DFT results

## unmodified molybdenum (110), ordered monolayer of the amine C8H19N (R-NH2 → RNH2*, R = octyl)
r²SCAN+rVV10 on rev-vdW-DF2 geometries results
remark: not checked against measurements; a small difference, which magnifies errors
ΔE_rxn per additional molecule for a coverage change from 3.58 to 4.09 nm⁻² (exothermic if negative): -1.0 eV
ΔE_rxn per additional molecule for a coverage change from 4.09 to 4.77 nm⁻² (exothermic if negative): -1.3 eV

## unmodified cobalt (0001), ordered monolayer of the carboxylic acid C7H6O2 (R-COOH → RCOO* + ½ H2, R = phenyl)
rev-vdW-DF2 results
remark: not checked against measurements; a small difference, which magnifies errors
ΔE_rxn per additional molecule for a coverage change from 3.17 to 3.81 nm⁻² (exothermic if negative): -1.8 eV
ΔE_rxn per additional molecule for a coverage change from 3.81 to 4.76 nm⁻² (exothermic if negative): -1.8 eV